{"compound": "BSe", "space_group": "Fmm2", "system": "sheet, 2 layers", "method": "r2SCAN+D3(BJ)", "electron affinity [eV]": 2.98}
{"compound": "KNaC2", "space_group": "Pnma", "system": "(010) surface, 10.9 Å film", "method": "HSE", "electron affinity [eV]": 0.85}
{"compound": "HfSn2S4Se2", "space_group": "C2/m", "system": "sheet, 1 layer", "method": "LDA", "electron affinity [eV]": 5.82}
{"compound": "Cd5ZnSe6", "space_group": "P31m", "system": "(10-10) surface, 12.8 Å film", "method": "HSE", "electron affinity [eV]": 4.08}